G0W0 from r2SCAN, before the exciton run on Na2 O3 Te1 in P2₁/c finished: calculated G0W0 band gap without excitonic effects = 5.44 eV
r²SCAN run on Na5CuO2S in P4/mmm finished: high-frequency dielectric constant = 3.20, wavenumber of the softest optical phonon = 90 1/cm, ω_max(Γ) with LO–TO splitting = 719 1/cm, vibrational frequency of sodium moving in phase with its own copies = 200 1/cm